DFT results

r2SCAN+rVV10 predicts that SrSn2Bi (P4/mmm) has a width of hyperbolic range of 0.00 eV and a mean interband ε2 from 800 to 2500 nm of 51.